Computed values

ordered MgTe$_{0.75}$Se$_{0.25}$ (No. 160); r2SCAN+rVV10; ∂E$_{g}$/∂p 69.5 meV/GPa; calculated dE_g/d ln V -2.84 eV; calculated change in the smallest direct energy gap per unit volumetric strain -2.84 eV; bulk modulus (K) 40.8 GPa
Cu$_{2}$HgSiTe$_{2}$S$_{2}$ (No. 5); DFT (r2SCAN); ∂E$_{g}$/∂p 42.4 meV/GPa; calculated dE_g/d ln V -2.69 eV; calculated change in the smallest direct energy gap per unit volumetric strain -2.69 eV; bulk modulus (K) 63.4 GPa
C$_{16}$H$_{14}$CuO$_{6}$ (No. 14); r2SCAN+rVV10; ∂E$_{g}$/∂p -147 meV/GPa; calculated dE_g/d ln V 2.60 eV; calculated change in the smallest direct energy gap per unit volumetric strain 3.22 eV; bulk modulus (K) 17.7 GPa
Y$_{2}$O$_{2}$(SeO$_{4}$) (No. 142); DFT (r2SCAN); ∂E$_{g}$/∂p -11.6 meV/GPa; calculated dE_g/d ln V 1.46 eV; calculated change in the smallest direct energy gap per unit volumetric strain 1.01 eV; bulk modulus (K) 126 GPa
La$_{3}$BeSbS$_{7}$ (No. 173); DFT (r2SCAN); ∂E$_{g}$/∂p -100 meV/GPa; calculated dE_g/d ln V 4.62 eV; calculated change in the smallest direct energy gap per unit volumetric strain 4.62 eV; bulk modulus (K) 46.1 GPa
K3Nd(PO4)2 (P21/m); DFT (r2SCAN) (remark: 4f levels left out); ∂E$_{g}$/∂p 36.8 meV/GPa; calculated dE_g/d ln V -2.08 eV; calculated change in the smallest direct energy gap per unit volumetric strain -2.06 eV; bulk modulus (K) 56.4 GPa
Na$_{2}$Hf(OH)$_{6}$ (No. 148); r2SCAN+rVV10; ∂E$_{g}$/∂p 119 meV/GPa; calculated dE_g/d ln V -4.39 eV; calculated change in the smallest direct energy gap per unit volumetric strain -3.82 eV; bulk modulus (K) 36.8 GPa
KZn₂(BO₃)Br₂ (R32); DFT (r2SCAN); ∂E$_{g}$/∂p 61.4 meV/GPa; calculated dE_g/d ln V -1.80 eV; calculated change in the smallest direct energy gap per unit volumetric strain -1.81 eV; bulk modulus (K) 29.3 GPa
Cs2LiNbS4 (P-1); r2SCAN+rVV10; ∂E$_{g}$/∂p -47.6 meV/GPa; calculated dE_g/d ln V 0.94 eV; calculated change in the smallest direct energy gap per unit volumetric strain 0.72 eV; bulk modulus (K) 19.7 GPa
ordered Ga$_{0.125}$Al$_{0.875}$N (No. 8); DFT (r2SCAN); ∂E$_{g}$/∂p 40.7 meV/GPa; calculated dE_g/d ln V -8.51 eV; bulk modulus (K) 209 GPa
SrO2 (C2/c); DFT (r2SCAN); ∂E$_{g}$/∂p 43.8 meV/GPa; calculated dE_g/d ln V -2.67 eV; bulk modulus (K) 61.0 GPa
Pr6Ti2O6S7 (P21/m); DFT (r2SCAN) (remark: 4f levels left out); ∂E$_{g}$/∂p -22.5 meV/GPa; calculated dE_g/d ln V 2.27 eV; calculated change in the smallest direct energy gap per unit volumetric strain 2.27 eV; bulk modulus (K) 101 GPa
Li$_{5}$ReO$_{6}$ (No. 12); DFT (r2SCAN); ∂E$_{g}$/∂p 4.4 meV/GPa; calculated dE_g/d ln V -0.41 eV; calculated change in the smallest direct energy gap per unit volumetric strain -0.52 eV; bulk modulus (K) 93.3 GPa
SrCaZnBi2 (Cmc21); r2SCAN+rVV10; ∂E$_{g}$/∂p -73.5 meV/GPa; calculated dE_g/d ln V 2.66 eV; calculated change in the smallest direct energy gap per unit volumetric strain -0.62 eV; bulk modulus (K) 36.2 GPa
BaBiSe$_{3}$ (No. 12); r2SCAN+rVV10; ∂E$_{g}$/∂p -81.5 meV/GPa; calculated dE_g/d ln V 2.18 eV; calculated change in the smallest direct energy gap per unit volumetric strain 2.00 eV; bulk modulus (K) 26.8 GPa
C$_{9}$H$_{5}$N$_{3}$S (No. 2); r2SCAN+rVV10; ∂E$_{g}$/∂p -102 meV/GPa; calculated dE_g/d ln V 1.20 eV; calculated change in the smallest direct energy gap per unit volumetric strain 1.06 eV; bulk modulus (K) 11.8 GPa
ordered Ba$_{1.5}$Ca$_{0.5}$GeO$_{3}$ (No. 164); DFT (r2SCAN); ∂E$_{g}$/∂p 3.9 meV/GPa; calculated dE_g/d ln V -0.29 eV; calculated change in the smallest direct energy gap per unit volumetric strain -0.23 eV; bulk modulus (K) 74.0 GPa
SrSnN$_{2}$ (No. 122); DFT (r2SCAN); ∂E$_{g}$/∂p 20.6 meV/GPa; calculated dE_g/d ln V -1.60 eV; calculated change in the smallest direct energy gap per unit volumetric strain -1.60 eV; bulk modulus (K) 78.1 GPa
BaGa$_{2}$Se$_{4}$ (No. 97); r2SCAN+rVV10; ∂E$_{g}$/∂p -28.1 meV/GPa; calculated dE_g/d ln V 0.92 eV; calculated change in the smallest direct energy gap per unit volumetric strain 0.05 eV; bulk modulus (K) 32.6 GPa
PtTiS$_{4}$ (No. 12); r2SCAN+rVV10; ∂E$_{g}$/∂p -126 meV/GPa; calculated dE_g/d ln V 3.77 eV; calculated change in the smallest direct energy gap per unit volumetric strain 3.25 eV; bulk modulus (K) 29.9 GPa
BiSnF$_{7}$ (No. 14); DFT (r2SCAN); ∂E$_{g}$/∂p 2.7 meV/GPa; calculated dE_g/d ln V -0.11 eV; calculated change in the smallest direct energy gap per unit volumetric strain -0.11 eV; bulk modulus (K) 40.4 GPa
Ca$_{4}$NiO$_{6}$ (No. 167); r2SCAN+U; ∂E$_{g}$/∂p 5.1 meV/GPa; calculated dE_g/d ln V -0.64 eV; calculated change in the smallest direct energy gap per unit volumetric strain -0.72 eV; bulk modulus (K) 125 GPa
K$_{3}$BiP$_{2}$S$_{8}$ (No. 19); r2SCAN+rVV10; ∂E$_{g}$/∂p -113 meV/GPa; calculated dE_g/d ln V 2.21 eV; calculated change in the smallest direct energy gap per unit volumetric strain 2.21 eV; bulk modulus (K) 19.5 GPa
RbCd(CO$_{3}$)F (No. 187); DFT (r2SCAN); ∂E$_{g}$/∂p 80.4 meV/GPa; calculated dE_g/d ln V -5.38 eV; calculated change in the smallest direct energy gap per unit volumetric strain -5.39 eV; bulk modulus (K) 66.9 GPa